Computed values

DFT-LDA gives Cs₂SI₂Cl₂Br₂ (#69) (remark: doubtful: it includes the strain energy of another functional's geometry) an energy of mixing ΔE_mix (reference states: Cs₂SCl₄Br₂ and Cs₂SI₄Br₂, both in space group I4/mmm) of -13.08 meV/atom.
HISS+SOC predicts that Cs₂SI₃ClBr₂ (#42) (remark: doubtful: it includes the strain energy of another functional's geometry) has an energy of mixing ΔE_mix (reference states: Cs₂SCl₄Br₂ and Cs₂SI₄Br₂, both in space group I4/mmm) of 11.72 meV/atom.
HSE gives Cs₂SICl₃Br₂ (#42) (remark: doubtful: it includes the strain energy of another functional's geometry) an energy of mixing ΔE_mix (reference states: Cs₂SCl₄Br₂ and Cs₂SI₄Br₂, both in space group I4/mmm) of 10.51 meV/atom.